DFT results

Compound & Symmetry & System & Theory & Result \\
\hline
Ca4Pd4ZnHg & C2/m & - & HSEsol+SOC & density of electronic states g(E) within roughly 0.2 eV on either side of the Fermi level 0.331 states/eV per atom \\
Si2GeSn & P3m1 & -3% biaxial strain in the (10-10) plane & WC & density of electronic states g(E) within roughly 0.2 eV on either side of the Fermi level 0.164 states/eV per atom; mean Fermi velocity ⟨vF⟩ 4.523 10⁵ m/s \\
trigonal Ga₂In₂NSb₃ & P3m1 & lattice fixed to that of In₂Al₂NSb₃ & r²SCAN & density of electronic states g(E) within roughly 0.2 eV on either side of the Fermi level 0.144 states/eV per atom \\
cubic AlNY₃ & Pm3̄m & lattice fixed to that of Sc₃AlN & OFR2 & density of electronic states g(E) within roughly 0.2 eV on either side of the Fermi level 0.295 states/eV per atom \\
hexagonal Cu₂GeSiZn₄ & P6̄m2 & lattice fixed to that of Rh₂Zn₄GeSi & SOGGA & density of electronic states g(E) within roughly 0.2 eV on either side of the Fermi level 0.306 states/eV per atom \\
tetragonal ordered Hf₀.₅Zr₁.₅P & I4mm & - & r²SCAN & density of electronic states g(E) within roughly 0.2 eV on either side of the Fermi level 0.531 states/eV per atom; direction-averaged Drude plasma frequency 4.138 eV; free-carrier plasma energy in the ab plane 4.528 eV; c-axis Drude plasma frequency 3.219 eV; ⟨ρλ⟩ (orientational average) 14.54 10⁻¹⁶ Ω m²; ρ0λ within the basal plane 12.48 10⁻¹⁶ Ω m² \\
PdAuZn & I4mm & +1.5% biaxial strain in the (001) plane & r2SCAN+SOC & density of electronic states g(E) within roughly 0.2 eV on either side of the Fermi level 0.309 states/eV per atom; mean Fermi velocity ⟨vF⟩ 8.540 10⁵ m/s \\
Ag2Zn & I4/mmm & +1.2% biaxial strain in the (100) plane & HSE06 & density of electronic states g(E) within roughly 0.2 eV on either side of the Fermi level 0.244 states/eV per atom; mean Fermi velocity ⟨vF⟩ 13.39 10⁵ m/s; total energy per atom referenced to zero strain 0.986 meV/atom; direction-averaged in-plane stress σip (positive for tension) 0.770 GPa \\